Simulation summary

Within r2SCAN+rVV10, Sr2ScGeSe5 (space group Cmc21) is found to have a shear modulus of 25.0 GPa, a Young's modulus of 63.3 GPa, a Poisson ratio of 0.26, a density of 4.86 g/cm³, a hydrostatic bulk modulus of 43.3 GPa and a universal anisotropy index of 0.49.
Rh6ZnP4 (space group P-6m2) was studied in r²SCAN, where its elastic constant (C11) equals 328 GPa, its elastic constant (C12) equals 174 GPa, its elastic constant (C13) equals 183 GPa, its elastic constant (C33) equals 263 GPa and its elastic constant (C44) equals 67.7 GPa.
Within r2SCAN+rVV10, CsNaNbBr6 (space group P-31c) is found to have a nearest neighbours (Nb–Br) of 2.58 Å, a nearest neighbours (Na–Br) of 2.90 Å and a nearest neighbours (Cs–Br) of 3.56 Å.
ordered Cs0.5Rb1.5MgSn (space group Pm) was studied in r²SCAN, where its formation energy equals -0.23 eV/atom.
Within r2SCAN shifted to the HSE06 gap, Aurivillius-phase SrBi4Ti4O15 (space group Cmc21) is found to have an onset of direct absorption at 1 per μm of 4.27 eV, a calculated onset above band gap of 0.17 eV, an onset of direct absorption at 10 per μm of 4.76 eV, a direct absorption at 589 nm of 0.00 per μm and an efficiency of an ideal solar cell 0.5 μm thick by direct absorption of 0.0 %.
Within r2SCAN+U, Ba2Sr2La2Cu6O13 (space group Fmm2) is found to have a nearest neighbours (Cu–O) of 1.80 Å, a nearest neighbours (La–O) of 2.45 Å, a nearest neighbours (Sr–O) of 2.59 Å and a nearest neighbours (Ba–O) of 2.75 Å.
Within r²SCAN, VFeRuGe (space group F-43m) is found to have a shear modulus of 76.4 GPa, a Young's modulus of 205 GPa, a Poisson ratio of 0.34, a density of 9.06 g/cm³, a hydrostatic bulk modulus of 212 GPa and a universal anisotropy index of 0.91.
Within r2SCAN+rVV10, C12H12ClNO2S3 (space group P-1) is found to have a hole mass (along a) of 2.8 m_e, a hole mass (at 5° from the normal to the ab plane) of 3.5 m_e and a hole mass (at 2° from the normal to the ac plane) of 23 m_e.
Ta2NbFe3 (space group P4/mmm) was studied in r²SCAN, where its unscreened plasma energy of free electrons equals 5.18 eV, its least unscreened plasma energy over polarisations equals 4.79 eV, its lowest plasmon equals 20.71 eV, its sunlight absorbed by an opaque piece equals 41 %, its daylight through a 10 nm film equals 19 % and its width of hyperbolic range equals 0.00 eV.
Li2PbSiSe4 (space group Cm) was studied in r²SCAN, where its electron mass (at 7° from c) equals 0.17 m_e, its electron mass (along b) equals 0.99 m_e and its electron mass (at 7° from the normal to the bc plane) equals 1.2 m_e.
SiC2N6H12F6 (space group C2/m) was studied in r2SCAN+rVV10, where its mean Bader charge (Si) equals 3.41 e, its mean Bader charge (C) equals 1.86 e, its mean Bader charge (N) equals -1.33 e, its mean Bader charge (H) equals 0.50 e and its mean Bader charge (F) equals -0.87 e.
Within r²SCAN, La3Ir5Al6 (space group Pmmn) is found to have a formation energy of -0.87 eV/atom.
Y2FeIr3 (space group R-3m) was studied in r²SCAN, where its mean Bader charge (Y) equals 1.67 e, its mean Bader charge (Fe) equals 0.36 e and its mean Bader charge (Ir) equals -1.23 e.
TlCaPuBr6 (space group P-31c) was studied in r2SCAN+rVV10, where its electron mass (in the ab plane) equals 47 m_e.
Mn2FePd8 (space group C2/m) was studied in r²SCAN, where its bulk modulus equals 165 GPa.
Within r²SCAN, Sc4CuZn2Al (space group R-3m) is found to have an interband ε2 (3 eV) of 12 and an interband ε2 (5 eV) of 8.5.